DFT results

| formula | case | method | result |
|---|---|---|---|
| first transition state in the aqueous cleavage of the Si-H bond of Si(OSiH3)3-H (a cluster model of silicon's native oxide) by OH⁻ | 3 further explicit waters, etchant at 1 mol/L, associative path; at this point: Si-O forms and H transfer | ωB97M-V/SMD//B3LYP-D4 | Wiberg index of the scissile Si–H bond to the leaving group 0.84; central Si atomic charge (IAO) 1.67 e; partial charge on the leaving hydrogen from intrinsic atomic orbital analysis -0.21 e; forming-bond Si–O Wiberg index 0.06 |
| first intermediate in the aqueous cleavage of the Y-O bond of YCl2(H2O)-OY(OH)2(H2O) (a cluster model of Y2O3) by H2O2 (keeping its O-O bond) | 3 further explicit waters, etchant at 1 mol/L, a path on which the metal first binds the new group; at this point: with the bond whole and a new group other than water on the metal | ωB97M-V/SMD//B3LYP-D4 | Wiberg index of the scissile Y–O bond to the leaving group 0.45; central Y atomic charge (IAO) 1.22 e; partial charge on the leaving oxygen from intrinsic atomic orbital analysis -0.83 e |